Calculated properties

compound  symmetry  theory  result
Cl6 Cs1 Rb2 Tl3  C2/m  r2SCAN + SOC  valence-band spin-splitting energy 0.00 meV; valence-band spin-splitting constant 0.00 eV Å; energy separation of the spin-split conduction bands 0.00 meV; spin-splitting parameter α of the conduction band 0.00 eV Å
C12H16N4O6S  P21  r2SCAN + SOC  valence-band spin-splitting energy 0.00 meV; energy separation of the spin-split conduction bands 0.00 meV